Bi2H2ClI3 (P3m1) was studied in r²SCAN+D3(BJ), where its directionally averaged hole effective mass (harmonic mean) equals 0.187 mₑ.
Within HSE06 hybrid DFT, Ta2PtAg3 (R-3m) is found to have a DOS near E_F (about ±0.2 eV) of 0.866 states/eV per atom.
V3Mn (Cmmm) was studied in HSE06 hybrid DFT, where its formation energy equals 0.33 eV/atom.
LaZrPd2Sb2 (P-3m1) was studied in DFT (PBEsol), where its formation energy equals -0.96 eV/atom.
Within r2SCAN meta-GGA, ScHfAl (P4/nmm) (fixed ScHfSn cell) is found to have a calculated E_g of 0.00 eV.
SnGe2 (P-3m1) was studied in AM05, where its DOS near E_F (about ±0.2 eV) equals 0.056 states/eV per atom.
CsRbNaAlH6 (F-43m) (-0.5% biaxial strain in the (001) plane) was studied in HSE06 hybrid DFT, where its calculated E_g equals 3.22 eV.
Within PET-MAD-S 1.6+D3(BJ) (machine-learned potential), AuPS2 (Pm) (-1% biaxial strain in the (100) plane) is found to have an energy relative to the unstrained structure of 1.317 meV/atom and an average in-plane stress (σ_xx + σ_yy)/2 (tensile > 0) of -0.975 GPa.
SrSn2Bi (P4/mmm) was studied in LAK, where its DOS near E_F (about ±0.2 eV) equals 0.572 states/eV per atom.
Within HSE12+SOC, Nb3WC2N2 (Pmm2) is found to have a calculated E_g of 0.00 eV.
WMoVCrC2 (P4mm) was studied in MACE-MPA-0 (machine-learned potential), where its volume equals 11.1 Å³/atom.
Within HSE06+D3(BJ), W2Mo2S7Se (P3m1) (under biaxial strain of +0.75% in the (0001) plane) is found to have a min. optical phonon freq. at Γ (imag. as negative) of 23.60 cm⁻¹.
Sc2ZrN3 (P-3m1) was studied in PBEsol+SOC, where its DOS near E_F (about ±0.2 eV) equals 0.177 states/eV per atom.
PtS2 (platinum disulfide) (Fd-3m) was studied in HSE12, where its calculated minimum direct energy gap equals 2.509 eV.
Within r2SCAN meta-GGA, chalcopyrite silver aluminum telluride is found to have a cell length a of 6.375 Å, a cell parameter along the c axis of 12.10 Å, a calculated density of 5.269 g/cm3, an average nearest-neighbour interatomic distance of 2.676 Å, a minimum distance from Te to its nearest neighbors of 2.635 Å and a maximum first-shell Te–neighbour separation r_max of 2.799 Å. Experimentally, it has a = 6.29, c = 11.83 Å (chalcopyrite).
Within vdW-DF2, BaAgZn2Ga (Imm2) is found to have a DOS near E_F (about ±0.2 eV) of 0.575 states/eV per atom.
Within DFT (PBEsol), GaTaO4 (Cmmm) (+3% uniaxial strain along [100], other dimensions held) is found to have an energy relative to the unstrained structure of 15.77 meV/atom and a uniaxial stress (+ tensile, − compressive) of 15.36 GPa.
Within DFT-LDA, Au2AgAl (C2/m) (fixed Au2AgZn cell) is found to have a DOS near E_F (about ±0.2 eV) of 0.248 states/eV per atom and a mean Fermi velocity ⟨v_F⟩ of 9.675 10⁵ m/s.
SnSi4O9 (C2) was studied in r2SCAN meta-GGA, where its static k value equals 14.5.
Within TASK, Na3AuO (Pm-3m) is found to have a directionally averaged hole effective mass (harmonic mean) of 1.059 mₑ.
Within r2SCAN meta-GGA, PbZnTe2 (P3m1) is found to have a m_e* of 0.10 mₑ.
Zn3Se2O (Cmc21) was studied in DFT (PBEsol) (remark: doubtful), where its static k value equals 11.6.
C40 chromium disilicide was studied in HSE06 hybrid DFT, where its calculated minimum direct energy gap equals 1.621 eV. When CrSi2 (P6222) is measured, the smallest direct gap is 0.67 eV (optical absorption).
Cu3Au-type NbIr3 was studied in HSE06 hybrid DFT (remark: without LO-TO splitting), where its highest phonon wavenumber at q = 0 (without LO–TO splitting) equals 180 cm⁻¹.